{"formula": "initially bare TiN(100), then modified (N replaced by 3 Cl: 2.8 per nm²)", "case": "recoil ejection of N from the surface, kick along the outward normal to the N atom, which has 4 N-Ti bonds to the surface and lies 2.65 Å below the highest atom, 0.71 nm² cell at 0 K, one trajectory after a recoil of 11.79 eV", "xc": "r²SCAN molecular dynamics", "gain in potential energy (at 66.49 fs) [eV]": 10.22, "gain in potential energy (at 122 fs) [eV]": 10.74, "gain in potential energy (at 144.46 fs) [eV]": 10.11, "gain in potential energy (at 160.36 fs) [eV]": 9.34, "gain in potential energy (at 174.63 fs) [eV]": 9.53}
{"formula": "amorphous InGaZnO4 (cooled at 270 K/ps)", "case": "O atom (neighbours Ga at 1.81 Å (which has 4 O), In at 2.07 Å (5 O), In at 2.14 Å (4 O); 4.47 Å from the defect) at an O vacancy holding one H (charge 0; as H on metal; the missing O was bonded to 2 In and 1 Zn; nearest metals In at 2.0 Å, Zn at 2.1 Å, In at 2.6 Å, Ga at 3.2 Å and Ga at 3.3 Å)", "xc": "HSE06 on r²SCAN geometries", "remark": "a learned potential made the glass; it may ionize in a larger cell; this form is never the stable one in HSE06", "net s spin on the atom (in its PAW sphere) [electrons]": 0.008, "net p spin on the atom (in its PAW sphere) [electrons]": 0.034}